Simulation summary

* MgCuAs (Pnma): HSE06 hybrid DFT calculated electronic band gap 0.44 eV